Calculated properties

orthorhombic Na2BaZnAs2 [Pmc21, #26]
functional: r²SCAN
net magnetic moment: 0.00 μB/atom